DFT results

compound, system, functional, remark, Ru Bader charge (ground state) [e], q_Bader(Ru) with the core hole (hole charge included) [e]
"O-precovered Ru(0001) (0.25 ML, hcp sites, 2×2)", "surface Ru atom (bonded to O and 9 Ru, and to W of the adsorbate; 1.2 Å below the adsorbate-free surface's top heavy atom) beside reacted WOCl4 (split into Cl3OW (on O and Ru) and Cl (on Ru)), coverage 0.99 per nm²", r2SCAN on r2SCAN+rVV10 geometries, other products may be lower, 0.03, -0.28